Calculated properties

At the PBEsol ΔSCF on r²SCAN+rVV10 geometries level, a Cl atom (bonded to Hf, and to Hf of the surface) of intact adsorbed HfCl4 on surface-hydroxylated m-HfO2(001) (7.6 OH_br/nm²) (adsorbed at a surface density of 0.95 × 10¹⁴ per cm²) (remark: its lab check passed, but had no case like this; partly dissociated, with a bond stretched by over 18%) shows a BE(Cl 2p3/2) relative to E_vac of the surface prior to adsorption (single-line experimental calibration) of 203.35 eV.